Simulation summary

GGA-PBEsol gives Th2N2Se (P-3m1) (uniaxial [1-100] strain of +1%) a softest optical mode frequency at q = 0 (negative if unstable) of 99.16 1/cm, a relative permittivity εr (electronic contribution, averaged over directions) of 8.327 and a n∞ (orientational average) of 2.886.